{"compound": "Na2AgAs", "space_group": "Cmcm", "method": "GGA-PBEsol", "remark": "without LO-TO splitting", "highest Γ-point phonon frequency [1/cm]": 245}
{"compound": "Sr2ZnCd3Sn2Si2", "space_group": "C2", "system": "on the lattice of Sr2ZnCd3Ge2Si2", "method": "r2SCAN meta-GGA", "remark": "without LO-TO splitting", "highest Γ-point phonon frequency [1/cm]": 368}
{"compound": "TiIrCu", "space_group": "Cmcm", "system": "at 5 GPa", "method": "r2SCAN meta-GGA", "remark": "without LO-TO splitting", "highest Γ-point phonon frequency [1/cm]": 304}
{"compound": "Ti2VAlC2", "space_group": "P6_3mc", "method": "GGA-PBEsol", "remark": "without LO-TO splitting", "highest Γ-point phonon frequency [1/cm]": 688}